Computed values

formula  space group  system  method  remark  substitution energy E_sub [eV]
Mo2 Nb2 S3 Se5  Cm  P atom occupying a Se lattice site (site 1 of 5), 1 out of 15  HSE06+D3(BJ)  doubtful: it includes the strain energy of another functional's geometry  1.66
triclinic bismuth niobate  -  Si atom occupying a Bi lattice site (6-fold site), 1 out of 4  PBEsol  -  -0.62
tetragonal diplatinum silicide  -  Ag atom occupying a Si lattice site, 1 out of 8  PET-OMat-S (machine-learned potential)  -  2.56
Ge1 V7  Pm-3  As atom occupying a Ge lattice site, 1 out of 4  HSE06  -  -0.71
MgV4AlC2  P-6m2  Ge substituting for Al, 1 in 4  r2SCAN+rVV10+SOC  -  0.12
Ir1 Sr1 Zn2  P63/mmc  Li atom occupying a Zn lattice site, 1 out of 16  r2SCAN  -  0.46
tetragonal zircon BiVO4  I41/amd  As substituting for V, 1 in 6  HSE06  doubtful: it includes the strain energy of another functional's geometry  4.04
L12 NbRu3  -  Rh atom occupying a Nb lattice site, 1 out of 8  r2SCAN  doubtful  1.35
In1 N6 Sc3 Y2  Pmmm  Si atom occupying an In lattice site, 1 out of 4  r2SCAN  -  -0.38
C3 N1 S4 Y8  R-3m  Te atom occupying a S lattice site (site 2 of 2), 1 out of 8  PBEsol  -  2.53
In1 Pt1 Rh2  P4/mmm  Cd atom occupying an In lattice site, 1 out of 8  r2SCAN  -  0.87
Ge9 Si7  Cm  In atom occupying a Ge lattice site (site 8 of 9), 1 out of 18  r2SCAN+SOC  doubtful: it includes the strain energy of another functional's geometry  0.85
In2 O5 Si1  P-1  Ga atom occupying an In lattice site (site 4 of 4), 1 out of 8  HSE06  doubtful: it includes the strain energy of another functional's geometry  -0.58
Ru1 Ta1 Ti4  C2/m  Zr atom occupying a Ti lattice site (next to 1 Ru), 1 out of 24  r2SCAN  -  0.51
orthorhombic magnesium germanium nitride  -  Si atom occupying a Ge lattice site, 1 out of 8  PBEsol  -  -2.33
Al5 Fe1 Hf1  P4/mmm  Zn atom occupying a Fe lattice site, 1 out of 4  mBEEF  doubtful: it includes the strain energy of another functional's geometry  1.35